GGA-PBEsol gives Hf5ZrO3 [R3, rhombohedral] a min. optical phonon freq. at Γ (imag. as negative) of 91.83 cm⁻¹.
HSE predicts that K4ThO4 [C2/m] has a bulk modulus of 30 GPa.
r²SCAN gives Na2LiGaF6 [Fm-3m, cubic] a volume of 11.2 Å³ per atom.
r²SCANh gives MgCdCoAs2O8 [P1, triclinic] (biaxially strained by +1.6% in the (001) plane, cell otherwise fixed) a maximum spin magnetic moment on a single atom of 2.739 μB.
r²SCAN+rVV10 predicts that Fe2Cr3O12 [P2_1/c, monoclinic] (remark: not the ground state) has a volume of 13.7 Å³ per atom.
HSE predicts that Mn6PtAl [Pm-3] has a computed band gap E_g of 0.00 eV.
r²SCAN predicts that Hf4Ru5Li [P4/mmm, tetragonal] has a bulk modulus of 176 GPa.
GGA-PBEsol predicts that Cu2Bi2SnO4SeS [Cmcm, orthorhombic] has a volume of 14.8 Å³ per atom.